First-principles data

At the SevenNet-0 (machine-learned potential) level, a neutral S-on-Ti antisite in a sheet of TiS3 (32-atom cell, Ti-rich) shows an E$_{f}$ of 6.95 eV.